{"formula": "Ag1 S7 Si1 Sm3", "sg": "P63", "xc": "hybrid DFT (HSE06)", "optical permittivity ε_opt": 6.50, "refractive index (RI)": 2.55, "linear birefringence": 0.024, "normal-incidence reflectance below the band gap": 0.191, "optical polarizability [Å³ per formula unit]": 39.8}
{"formula": "niobium cobalt arsenide Nb4Co5As5", "sg": "I-4", "xc": "hybrid DFT (HSE06)", "optical permittivity ε_opt": 17.5, "refractive index (RI)": 4.19, "linear birefringence": 0.008, "normal-incidence reflectance below the band gap": 0.378, "optical polarizability [Å³ per formula unit]": 44.9}
{"formula": "skutterudite IrAs3", "xc": "DFT (r2SCAN)", "optical permittivity ε_opt": 16.8, "ionic dielectric constant": 4.18, "refractive index (RI)": 4.10, "linear birefringence": 0.000, "normal-incidence reflectance below the band gap": 0.369, "optical polarizability [Å³ per formula unit]": 15.5}
{"formula": "magnesium manganese oxide Mg4MnO5", "sg": "C2/m", "xc": "r2SCAN+U and HSE06", "optical permittivity ε_opt": 3.28, "ionic dielectric constant": 8.37, "refractive index (RI)": 1.81, "linear birefringence": 0.006, "normal-incidence reflectance below the band gap": 0.083, "optical polarizability [Å³ per formula unit]": 9.94}
{"formula": "Rb2SiP4O13", "sg": "P-1", "xc": "DFT (r2SCAN)", "optical permittivity ε_opt": 2.39, "ionic dielectric constant": 3.53, "refractive index (RI)": 1.54, "linear birefringence": 0.022, "normal-incidence reflectance below the band gap": 0.046, "optical polarizability [Å³ per formula unit]": 21.1}
{"formula": "barium lanthanum copper telluride BaLaCuTe3", "sg": "Cmcm", "xc": "hybrid DFT (HSE06)", "optical permittivity ε_opt": 7.36, "refractive index (RI)": 2.71, "linear birefringence": 0.156, "normal-incidence reflectance below the band gap": 0.213, "optical polarizability [Å³ per formula unit]": 32.2}
{"formula": "SrLa2PtO5", "sg": "P4/mbm", "xc": "DFT (r2SCAN)", "remark": "has imaginary modes", "optical permittivity ε_opt": 5.16, "refractive index (RI)": 2.27, "linear birefringence": 0.073, "normal-incidence reflectance below the band gap": 0.151, "optical polarizability [Å³ per formula unit]": 19.1, "wavenumber of the highest-lying longitudinal polar phonon [cm^-1]": 694}
{"formula": "ZnSiF6", "sg": "R-3", "xc": "hybrid DFT (HSE06)", "optical permittivity ε_opt": 2.04, "refractive index (RI)": 1.43, "linear birefringence": 0.006, "normal-incidence reflectance below the band gap": 0.031, "optical polarizability [Å³ per formula unit]": 5.45}
{"formula": "sodium tungsten phosphide Na6WP4", "sg": "P63mc", "xc": "DFT (r2SCAN)", "optical permittivity ε_opt": 5.68, "ionic dielectric constant": 3.82, "refractive index (RI)": 2.38, "linear birefringence": 0.127, "normal-incidence reflectance below the band gap": 0.167, "optical polarizability [Å³ per formula unit]": 37.4}
{"formula": "Cs5 P3 Si1", "sg": "Pnma", "xc": "hybrid DFT (HSE06)", "optical permittivity ε_opt": 5.33, "refractive index (RI)": 2.31, "linear birefringence": 0.271, "normal-incidence reflectance below the band gap": 0.157, "optical polarizability [Å³ per formula unit]": 45.4}
{"formula": "Eu1 O8 Rb1 S2", "sg": "C2/c", "xc": "hybrid DFT (HSE06)", "optical permittivity ε_opt": 2.61, "refractive index (RI)": 1.62, "linear birefringence": 0.126, "normal-incidence reflectance below the band gap": 0.055, "optical polarizability [Å³ per formula unit]": 14.2}
{"formula": "BaSO4", "sg": "Pnma", "xc": "hybrid DFT (HSE06)", "optical permittivity ε_opt": 2.65, "refractive index (RI)": 1.63, "linear birefringence": 0.014, "normal-incidence reflectance below the band gap": 0.057, "optical polarizability [Å³ per formula unit]": 7.39, "expt.": "refractive index = 1.637 (barite, single crystal, at 589 nm), size of the birefringence = 0.012 (barite, at 589 nm, approximate value)"}